Calculated properties

* short-circuited W(110)/Pca2_1-Hf₀.₅Zr₀.₅O₂(001)/W(110) heterostructure, 8 cation planes thick, ordered alloy, bcc W strained to fit the film, abrupt single-domain model, polarization counted from cubic fluorite, with 1/2 O removed for each outermost cation at its top interface, polarized away from the top interface: PBEsol with a finer k-mesh on r2SCAN+rVV10 geometries (remark: the same calculation in HSE06 missed its lab check) electron injection barrier at the electrode from which the polarization points away 1.37 eV, Schottky barrier for electrons Φ_Bn (P toward the contact) 1.64 eV, depth of the valence-band maximum below the electrode Fermi level (P away from the interface) 2.68 eV, Φ_p (P pointing toward the interface) 2.42 eV
* a shorted capacitor of wurtzite AlN (0001) between Si-ended NiSi2(001) electrodes, 8 cation planes thick, fluorite-type NiSi2 strained to fit the film, abrupt single-domain model: PBEsol with a finer k-mesh on r2SCAN+rVV10 geometries (remark: the same calculation in HSE06 missed its lab check; an electrode reconstructed) electron injection barrier at the electrode from which the polarization points away 1.21 eV, Schottky barrier for electrons Φ_Bn (P toward the contact) 1.91 eV, depth of the valence-band maximum below the electrode Fermi level (P away from the interface) 3.03 eV, Φ_p (P pointing toward the interface) 2.34 eV